Simulation summary

Formula	Space group	Case	Theory	Remark	Result
beta-silicon nitride	P6_3/m, #176	interstitial Fe (Fe_i), μ_tot(q = 0) = 2 μB, μ_tot(q = -1) = 3 μB, q = -1 in a metastable atomic configuration	HSE06 hybrid DFT	from an extrapolated curve; such values missed their lab check	relaxation energy (charge -1, from the geometry of charge 0) 1.50 eV; Huang Rhys factor (charge -1, from the geometry of charge 0) 29
TiF4/Al(CH3)2Cl/H2 thermal ALD process for TiAl on Al-terminated γ-TiAl(110)	-	doses: 10 Pa for 2 s then 100 Pa for 10 s then 100 Pa for 10 s, with 5 s purges	a mean-field microkinetic model on RPBE//rev-vdW-DF2 (worse than guessing on published processes)	this model missed its lab check; saturation is unsure, as dense layers rebuild the surface; etching, with solid TiC favoured; that may be false, as this functional puts deposition too far uphill; not yet steady; etching may be this functional's error	net Al growth per cycle (200 °C) -0.17 atoms/nm²; net Ti growth per cycle (200 °C) -0.17 atoms/nm²
an isolated pair of neutral N and Mn atoms	-	lowest electronic state found, relative to the separate atoms	scalar-relativistic Hartree-Fock	not checked against measurements	interaction energy (0.4 Å apart) 738.9 eV; interaction energy (0.45 Å apart) 538.4 eV; interaction energy (0.5 Å apart) 391.7 eV; interaction energy (0.6 Å apart) 207.7 eV; interaction energy (0.7 Å apart) 111.4 eV; interaction energy (0.8 Å apart) 62.30 eV
clean Cu(111) surface	-	reaction [C2H2N3]* + HfCp(NMe2)3 → NMe2* + [C2H2N3]Hf(C5H5)(NMe2)2* (HfCp(NMe2)3 = (cyclopentadienyl)tris(dimethylamido)hafnium) at a full inhibitor layer of 1,2,4-triazole (bound by triazole → C2H2N3* + ½ H2; 5.4 per nm²), 1.48 nm² slab cell, gas phase at 10 Pa	transition-state theory on rev-vdW-DF2//r²SCAN+rVV10	not checked against measurements; a structure isn't fully relaxed; from a constrained structure, not a true saddle; the final products' energy is unknown; with estimated vibrations	log10 of the net rate per site in s⁻¹, ignoring competing reactions (150 °C) -26.0; log10 of the net rate per site in s⁻¹, ignoring competing reactions (250 °C) -21.4; log10 of the net rate per site in s⁻¹, ignoring competing reactions (350 °C) -18.4
amorphous HfO2 with 6.7 OH/nm²	-	(cyclopentadienyl)tris(dimethylamido)hafnium adsorbed on a full inhibitor layer of methanethiol (bound by MeSH + OH* → CH3S* + H2O; 3.3 per nm²), less one molecule per cell,, 1.19 nm² slab cell, gas phase at 10 Pa	transition-state theory on optB88-vdW//r²SCAN+rVV10	not checked against measurements; one patch of a glass that a learned potential made; with estimated vibrations	log10 of the equilibrium fractional coverage by the intact molecule, ignoring reactions (250 °C) -2.2
hexagonal Ti5Si3 (pentatitanium trisilicide)	P6_3/mcm, #193	Zn at the Ti position (Zn_Ti), energetically preferred site among the inequivalent ones	r2SCAN meta-GGA	not checked against measurements	solution energy (against bulk Zn and bulk Ti) 1.83 eV
hexagonal GaN (P63mc) with Mg substituting for 6.25% of the Ga atoms (2.7×10²¹ cm⁻³)	-	non-SOC calculation, ordered array of neutral impurities, host at its undoped r2SCAN lattice constants	TASK on r²SCAN geometries	not checked against measurements	shift on doping of the lowest level into which the valence band edge splits (minority spin) -0.275 eV; spectral weight of the lowest level into which the valence band edge splits (minority spin) 16 %; shift on doping of the second-lowest level into which the valence band edge splits (minority spin) 0.178 eV; spectral weight of the second-lowest level into which the valence band edge splits (minority spin) 81 %
clean (100)-oriented TiN surface	-	tetrakis(dimethylamido)molybdenum adsorbed on a full inhibitor layer of bis(dimethylamino)dimethylsilane (bound by SiMe2(NMe2)2 → SiC4H12N* + C2H6N*; 1.1 per nm²), less one molecule per cell,, supercell area of 1.78 nm²	r²SCAN+rVV10	-	shortest distance from the molecule's N to the surface's Ti 2.14 Å; height of the precursor's Mo above the undisturbed layer's top heavy atom -0.7 Å; net Bader charge of the adsorbed molecule -0.72 e
amorphous In-Ga oxide (In:Ga = 1:1)	-	Ga atom (bonded to 4 O; 3.94 Å from the defect) at an O vacancy (charge 0; the missing O was bonded to 1 In and 2 Ga; nearest metals Ga at 1.5 Å, Ga at 1.6 Å, In at 2.3 Å, In at 3.5 Å and Ga at 3.6 Å)	r2SCAN meta-GGA	such values missed their lab check; a learned potential made the glass; includes a lasting rearrangement of the glass; the sign means little, as η is near 1	quadrupole coupling C_Q of ⁷¹Ga 6.8 MHz; field-gradient asymmetry η 0.93
the gas-phase reaction TaHCl4 → TaCl3 + HCl	-	-	r²SCAN-D4//PBE0-D3(BJ)	not checked against measurements; a ground state's spin is unsure	reaction enthalpy at 298 K 252.5 kJ/mol
isolated neutral H–Ba diatomic system	-	energies in the center-of-mass system, classical scattering by the repulsive branch of the lowest state identified	scalar-relativistic PBE0	not checked against measurements	momentum-transfer cross section (at 100 eV) 1.41 Å²; momentum-transfer cross section (at 300 eV) 0.629 Å²; momentum-transfer cross section (at 1000 eV) 0.224 Å²; momentum-transfer cross section (at 3000 eV) 0.0729 Å²
bond scission of adsorbed SiH2F that gives SiH2* and F* on molybdenum (110)	-	-	harmonic transition-state theory on r²SCAN+rVV10//rev-vdW-DF2	the same calculation in rev-vdW-DF2 missed its lab check on barriers	log10 of the forward rate constant in s⁻¹ (200 °C) 2.7; log10 of the forward rate constant in s⁻¹ (300 °C) 4.3; log10 of the forward rate constant in s⁻¹ (400 °C) 5.5; log10 of the backward rate constant in s⁻¹ (300 °C, per site at unit coverages) 5.4
sapphire (alumina)	-	Mo at the Al position (Mo_Al), ground-state structure at each charge state q	DD-r²SCAN	the supercell may bias an open shell's anisotropy; not checked against measurements	lowest principal value of the elastic dipole (positive if it expands the crystal) (charge +1, Fermi level at the valence band top) 11.3 eV; middle principal value of the elastic dipole (positive if it expands the crystal) (charge +1, Fermi level at the valence band top) 11.3 eV; highest principal value of the elastic dipole (positive if it expands the crystal) (charge +1, Fermi level at the valence band top) 18.5 eV
gas-phase oxidative addition Pt(CH3)2(cod) + CH4 → PtH(CH3)3(cod)	-	cod: 1,5-cyclooctadiene	ωB97X-D3(BJ)	-	activation entropy at 298 K and 1 bar (from separated reactants, singlet path) -146.2 J/(mol K); zero-point contribution to the activation enthalpy (from separated reactants, singlet path) 2.1 kJ/mol
gaseous ClO3F	-	name: fluorotrioxochlorine	ωB97M-V//ωB97X-D3(BJ)	not checked against measurements; spin-contaminated	anion vertical detachment energy 4.82 eV
(21-31) twin in hcp Ru with Ti atoms at the boundary	-	substitutional solute on the Ru site, 1.07 atoms nm⁻²	PBEsol + Landauer transport	the same calculation in r2SCAN missed its lab check on pure metals' clean boundaries; may not be converged	specific resistance added to the clean boundary's 0.026 fΩ m²; specific resistance 0.793 fΩ m²; mean electron reflection probability 54.5 %; Landauer conductance per area 0.6873 ×10¹⁵ S/m²
amorphous In-Ga-Zn oxide (In:Ga:Zn = 1:3:2)	-	Zn atom (neighbours O at 1.96, 2.00 and 2.03 Å; H at 1.66 Å; nearest metal Zn at 3.04 Å; 1.66 Å from the defect) at interstitial H (charge -1; as H on metal; nearest metals Zn at 1.7 Å, Zn at 1.7 Å, Ga at 2.8 Å, Ga at 3.0 Å and Ga at 3.4 Å)	LAK on r²SCAN geometries	such values missed their lab check; a learned potential made the glass; usually not the lowest form at this charge	quadrupole coupling C_Q of ⁶⁷Zn 19.9 MHz; field-gradient asymmetry η 0.11
the aqueous cleavage of the Ta-O bond of TaO(OH)2-OTaO(OH)2 (a cluster model of Ta2O5) by H2SO4	-	3 further explicit waters, etchant at 1 mol/L, its parts already together, an alternative to the lowest path found, a path on which the metal first binds the new group	ωB97M-V/C-PCM//B3LYP-D4	this method missed its lab check; rough, as a constrained structure stands in for a saddle; the metal has fewer neighbors than in many solids, so may react far more easily than its film; the metal may hold too few waters; ωB97M-V's barriers on metals are below measured ones; forms with a further bridge, which can be much lower, were left out	Gibbs energy barrier at 25 °C (largest rise from the reactants or any minimum reached first) 89.1 kJ/mol
the gas-phase reaction Co(CO)2(NO)(CNMe) → Co(CO)(NO)(CNMe) + CO	-	CNMe: methyl isocyanide	r²SCAN-D4//PBE0-D3(BJ)	this method missed its lab check; the functionals disagree widely; the program warned about an electronic state	bond dissociation enthalpy at 298 K 189.0 kJ/mol
BaZrO3 crystallized in a perovskite lattice	-	biaxially strained (001) film, ε = -3%, space group I4/mcm, pseudo-cubic frame with a ≤ b	DFT-LDA	the same calculation in r2SCAN+rVV10 missed its lab check; r2SCAN+rVV10 missed a lab check of how strain shifts anatase's soft mode	soft-mode frequency along a 145 cm-1; soft-mode frequency along b 145 cm-1; soft-mode frequency along c 144 cm-1; soft-mode share of the ionic permittivity along a 0.24; soft-mode share of the ionic permittivity along b 0.24; soft-mode share of the ionic permittivity along c 0.95
one Sc atom on a free-standing h-BN monolayer with a four-atom vacancy (one N atom plus its three nearest neighbors removed)	-	-	RPBE on r²SCAN+rVV10 geometries	the same calculation in r2SCAN+rVV10 missed its lab check	binding energy (at its deepest site, against the free atom, positive if bound) 10.03 eV; energy relative to the free atom (at the transition state for passing through) -9.99 eV; energy relative to an adatom on the pristine sheet (at its deepest site) -10.09 eV; energy relative to an adatom on the pristine sheet (at the transition state for passing through) -10.05 eV
HI(ads) on Al3Ti(110) with Al termination	-	-	rev-vdW-DF2	this method missed its lab check on binding energies; some starts fell apart, so it may be short-lived	harmonic free energy of adsorption at 10 Pa (200 °C) 0.73 eV; harmonic free energy of adsorption at 10 Pa (300 °C) 0.93 eV; harmonic free energy of adsorption at 10 Pa (400 °C) 1.14 eV
Zr-doped wurtzite AlN with Zr on 18.8% of cation sites and charge-compensating vacancies on 6.25% of cation sites	-	fully relaxed, single Al36Zr9N48 SQS, single domain	HSE06 hybrid DFT	not checked against measurements	piezoelectric constant e33 1.98 C/m²; piezoelectric constant e31 -0.51 C/m²; piezoelectric constant e15 -0.28 C/m²; piezoelectric constant e31,f of a clamped film -1.42 C/m²
interstitial Ga atom in amorphous hydrogenated silicon carbonitride, a-SiCN:H, containing 21 at.% H	-	q = +2 e, Fermi level in mid-gap, arithmetic mean over the global-minimum sites of the cells	r2SCAN meta-GGA	not checked against measurements; the glass is a bond-switching model; the guest binds to a flaw of the glass in some cells; the glass settled further in some cells	solution energy (against bulk Ga) 1.56 eV; solution energy (against a free Ga atom) -1.28 eV